First-principles data

mBEEF gives Hf3Zr3GeSi2 in P-62m (+0.5% biaxial strain in the (11-20) plane) (remark: doubtful) an electronic DOS in a window of about ±0.2 eV centered on the Fermi energy of 0.555 states/eV per atom.
optB88-vdW gives IrAgCuBr6 in R3, rhombohedral an electronic DOS in a window of about ±0.2 eV centered on the Fermi energy of 0.916 states/eV per atom.